Crystal, Space group, Method, Calculated minimum vertical band gap [eV]
CsKHfF6, P3m1, GW (G0W0 from PBE), 10.63